DFT results

crystal & space group & case & functional & remark & result \\
\hline
Al$_2$Ni$_4$Hf$_4$SbAs & I$\bar{4}$ & - & TASK & - & hole effective mass (harmonic mean over directions) 0.732 m0 \\
SnSi$_2$Ge$_3$ & P6$_3$mc & neutral germanium vacancy (next to 4 Si), 36-atom host supercell & SCAN0 & doubtful: the moment doesn't fit the electron count, so bands are partly filled on this k-mesh & calculated energy gap between occupied and unoccupied states 0.000 eV; total spin moment m$_s$ of the cell 1 μB; largest atomic spin magnetic moment 0.163 μB \\
TaYN$_2$ & Pnma & titanium substitutional on yttrium, 1 in every 8 substituted & HSE & - & DOS within ~0.4 eV of E$_F$ 0.157 states/eV per atom \\
Sc4TiO4Se4 & C2/m & (100) surface, 13.1 Å film & HSE12s & doubtful & EA 3.8 eV \\